Calculated properties

| Compound | Symmetry | System | Method | Result |
|---|---|---|---|---|
| MnFe6PtNi8 | I4mm | - | DFT-PBEsol | unit cell dimension a 3.539 Å; length of lattice vector c 28.43 Å |
| Ta5Al3 | Cmmm | substitutional W impurity at the Ta site (site 1 of 3), 1 of 20 replaced | DFT (r2SCAN) | unit cell dimension a 8.553 Å; lattice constant b 8.700 Å; length of lattice vector c 3.637 Å; ⟨d⟩ from the doped site to its 12 NNs 2.891 Å; per-atom volume change ΔV/V0 -0.575 % |
| W4Ag | I4/m | Pd substituting for Ag, 1 in 5 | DFT (r2SCAN) | unit cell dimension a 7.087 Å; length of lattice vector c 3.205 Å; ⟨d⟩ from the doped site to its 14 NNs 2.947 Å; per-atom volume change ΔV/V0 -0.482 % |
| LiNbO3-type ZnSnO3 | R3c | Sc substituting for Sn, 1 in 8 | DFT (r2SCAN) | unit cell dimension a 5.257 Å; length of lattice vector c 14.07 Å; ⟨d⟩ from the doped site to its 6 NNs 2.110 Å; per-atom volume change ΔV/V0 -0.107 % |
| BaPt2Zn4 | P42/mnm | substitutional Au impurity at the Pt site, 1 of 8 replaced | DFT (r2SCAN) | unit cell dimension a 7.979 Å; length of lattice vector c 4.098 Å; ⟨d⟩ from the doped site to its 6 NNs 2.702 Å; per-atom volume change ΔV/V0 0.837 % |
| Bi2O2Se (bismuth oxyselenide) | I4/mmm | substitutional Te impurity at the Se site, 1 of 5 replaced | hybrid DFT (HSE06) | unit cell dimension a 3.898 Å; length of lattice vector c 12.35 Å; ⟨d⟩ from the doped site to its 20 NNs 3.580 Å; per-atom volume change ΔV/V0 1.969 % |
| LaVO4 | P21/c | Ca substituting for La, 1 in 4 | DFT (r2SCAN) | unit cell dimension a 6.757 Å; lattice constant b 7.271 Å; length of lattice vector c 8.376 Å; ⟨d⟩ from the doped site to its 9 NNs 2.595 Å; per-atom volume change ΔV/V0 -0.907 % |
| FeSi-type ruthenium monosilicide | P213 | substitutional Ag impurity at the Ru site, 1 of 16 replaced | DFT (r2SCAN) | unit cell dimension a 4.721 Å; ⟨d⟩ from the doped site to its 13 NNs 2.737 Å; per-atom volume change ΔV/V0 0.813 % |
| Ti5Te4 | I4/m | substitutional Hf impurity at the Ti site (7-fold site), 1 of 15 replaced | DFT (r2SCAN) | unit cell dimension a 10.22 Å; length of lattice vector c 3.776 Å; ⟨d⟩ from the doped site to its 7 NNs 2.894 Å; per-atom volume change ΔV/V0 0.979 % |
| Ga5NPAs3 | Cm | - | hybrid DFT (HSE06) | unit cell dimension a 12.66 Å; lattice constant b 3.831 Å; length of lattice vector c 9.352 Å; crystal density 5.234 g/cm3; mean nearest-neighbor separation 2.237 Å; β angle of the conventional unit cell 120.1 deg |
| V3Mo3B4 | C2 | substitutional Ti impurity at the vanadium site (6-fold site), 1 of 9 replaced | DFT (r2SCAN) | unit cell dimension a 8.250 Å; lattice constant b 8.291 Å; length of lattice vector c 3.106 Å; ⟨d⟩ from the doped site to its 6 NNs 2.327 Å; per-atom volume change ΔV/V0 0.739 % |
| SrNi4In2 | I4/mcm | substitutional Sn impurity at the In site, 1 of 8 replaced | DFT (r2SCAN) | unit cell dimension a 7.865 Å; length of lattice vector c 7.827 Å; ⟨d⟩ from the doped site to its 8 NNs 2.640 Å; per-atom volume change ΔV/V0 -0.447 % |